## orthorhombic calcium hafnate, (0 1 0) facet
r2SCAN meta-GGA results
remark: from the mean of two faces 1.5 eV apart; about 1.2 eV more on a face of like energy
semilocal ionisation energy: 5.66 eV
semilocal electron affinity: 0.62 eV

## Cs$_{3}$NaS$_{8}$W$_{2}$ (P$\bar{3}$m1, No. 164), (0001) facet, against: water
r2SCAN+rVV10 results
semilocal ionisation energy: 5.73 eV
semilocal electron affinity: 3.41 eV

## pyrochlore lutetium pyrogermanate, (2 1 1) facet, atoms: as cut, against: GaAs
r2SCAN meta-GGA results
semilocal ionisation energy: 6.15 eV
semilocal electron affinity: 2.13 eV
barrier for electrons from GaAs without a hybrid: 2.02 eV
barrier for holes from GaAs without a hybrid: 1.03 eV
limiting barrier from GaAs without a hybrid: 1.03 eV

## AsCsMg (P4/nmm, No. 129), (0 0 1) facet
r2SCAN+rVV10 results
semilocal ionisation energy: 1.53 eV
semilocal electron affinity: 0.15 eV

## BrCd$_{2}$HS$_{2}$ (P2$_{1}$/m, No. 11), (0 0 1) facet
r2SCAN+rVV10 results
semilocal ionisation energy: 7.10 eV
semilocal electron affinity: 4.82 eV

## B$_{6}$O$_{12}$Po (R$\bar{3}$, No. 148), (0001) facet
r2SCAN+rVV10 results
semilocal ionisation energy: 8.40 eV
semilocal electron affinity: 5.93 eV

## As$_{2}$K$_{4}$Zn (R$\bar{3}$m, No. 166), (0001) facet
r2SCAN+rVV10 results
semilocal ionisation energy: 2.60 eV
semilocal electron affinity: 1.42 eV

## vanadium pentoxide (C2/m, No. 12), (0 0 1) facet
r2SCAN+rVV10 results
semilocal ionisation energy: 9.58 eV
semilocal electron affinity: 7.17 eV
experimental value: V2O5 (Pmmn): electron affinity = 6.46 eV

## Ca$_{3}$Cd$_{2}$FHO$_{5}$ (R$\bar{3}$m, No. 166), (0001) facet
r2SCAN+rVV10 results
semilocal ionisation energy: 6.97 eV
semilocal electron affinity: 4.01 eV

## Ac16Ga8AsN23 (P2), (101) surface
r2SCAN+rVV10 results
semilocal ionisation energy: 3.10 eV
semilocal electron affinity: 1.58 eV

## F$_{14}$V$_{3}$ (I4/m, No. 87), (0 0 1) facet
r2SCAN+rVV10 results
remark: about 0.7 eV less on a face of like energy
semilocal ionisation energy: 9.02 eV
semilocal electron affinity: 7.64 eV

## AlLu$_{2}$O$_{6}$Sc (P2$_{1}$/c, No. 14), (1 1 $\bar{2}$) facet, against: InP
r2SCAN meta-GGA results
semilocal ionisation energy: 7.09 eV
semilocal electron affinity: 1.81 eV

## NO$_{5}$Sb (P2$_{1}$/c, No. 14), (0 0 1) facet
r2SCAN+rVV10 results
semilocal ionisation energy: 8.86 eV
semilocal electron affinity: 6.08 eV

## BiLa$_{2}$O$_{7}$Ta (Cmcm, No. 63), (0 1 1) facet, atoms: as cut, against: InP
r2SCAN+rVV10 results
semilocal ionisation energy: 6.65 eV
semilocal electron affinity: 3.76 eV

## Nb$_{3}$O$_{20}$V$_{5}$ (P4, No. 75), (1 1 0) facet
r2SCAN meta-GGA results
remark: a learned potential puts a cut that couldn't be used 0.47 J/m² lower
semilocal ionisation energy: 8.17 eV
semilocal electron affinity: 6.24 eV

## BeCs$_{2}$I$_{4}$ (P2$_{1}$/m, No. 11), (1 0 $\bar{1}$) facet, atoms: as cut
r2SCAN+rVV10 results
semilocal ionisation energy: 5.18 eV
semilocal electron affinity: 0.65 eV

## lithium hexafluoroniobate (R$\bar{3}$, No. 148), (01$\bar{1}$2) facet
r2SCAN+rVV10 results
semilocal ionisation energy: 10.88 eV
semilocal electron affinity: 4.76 eV

## Ba$_{3}$KNa$_{5}$O$_{6}$ (P2$_{1}$/m, No. 11), (0 0 1) facet
r2SCAN+rVV10 results
semilocal ionisation energy: 1.96 eV
semilocal electron affinity: -1.18 eV

## Sc2HfO5 (Cmcm), (110) surface, against: GaAs
r2SCAN meta-GGA results
semilocal ionisation energy: 6.61 eV
semilocal electron affinity: 1.31 eV

## wolframite-type ScTaO4 (P2/c), (010) surface, against: SiC
r2SCAN meta-GGA results
semilocal ionisation energy: 7.37 eV
semilocal electron affinity: 2.70 eV

## Al$_{2}$NdO$_{6}$Y (P2$_{1}$/m, No. 11), (1 2 $\bar{1}$) facet, against: SiC
r2SCAN meta-GGA results
remark: 4f levels left out
semilocal ionisation energy: 7.17 eV
semilocal electron affinity: 1.81 eV

## BaO$_{9}$Ra$_{3}$Sr (P4/nmm, No. 129), (0 0 1) facet
r2SCAN meta-GGA results
semilocal ionisation energy: 4.39 eV
semilocal electron affinity: 1.46 eV

## AsKMg (P4/nmm, No. 129), (0 0 1) facet
r2SCAN+rVV10 results
semilocal ionisation energy: 2.14 eV
semilocal electron affinity: 0.33 eV

## AlO$_{6}$Y$_{3}$ (P2$_{1}$/c, No. 14), (1 0 1) facet
r2SCAN meta-GGA results
semilocal ionisation energy: 7.30 eV
semilocal electron affinity: 1.89 eV

## FIOPb$_{2}$ (Cmme, No. 67), (1 0 0) facet, against: water
r2SCAN+rVV10 results
remark: about 0.9 eV less on a face of like energy
semilocal ionisation energy: 6.77 eV
semilocal electron affinity: 4.28 eV

## GeS$_{3}$Si (Pc, No. 7), (0 1 0) facet
r2SCAN+rVV10 results
semilocal ionisation energy: 5.18 eV
semilocal electron affinity: 3.31 eV

## Mg2ScAlO5 (R3m), (11-20) surface
r2SCAN meta-GGA results
semilocal ionisation energy: 5.94 eV
semilocal electron affinity: 1.18 eV

## B$_{6}$Ba$_{7}$O$_{18}$Zr (R$\bar{3}$, No. 148), (10$\bar{1}$1) facet
r2SCAN+rVV10 results
remark: from the mean of two faces 1.6 eV apart; about 1.2 eV less on a face of like energy
semilocal ionisation energy: 5.03 eV
semilocal electron affinity: 0.45 eV

## Ge$_{2}$HoNaTe$_{4}$ (Pbam, No. 55), (0 1 0) facet, against: TiO2
r2SCAN+rVV10 results
remark: 4f levels left out
semilocal ionisation energy: 4.74 eV
semilocal electron affinity: 3.76 eV

## Al$_{2}$LiSbTe$_{2}$ (I$\bar{4}$m2, No. 119), (0 0 1) facet
r2SCAN+rVV10 results
semilocal ionisation energy: 3.98 eV
semilocal electron affinity: 2.35 eV

## F$_{6}$HgPd (R$\bar{3}$, No. 148), (01$\bar{1}$5) facet
r2SCAN+rVV10 results
remark: a learned potential puts a cut that couldn't be used 0.15 J/m² lower
semilocal ionisation energy: 9.04 eV
semilocal electron affinity: 6.93 eV

## F$_{8}$MnNi (P$\bar{4}$2$_{1}$m, No. 113), (0 0 1) facet
r2SCAN+rVV10 results
semilocal ionisation energy: 10.29 eV
semilocal electron affinity: 9.06 eV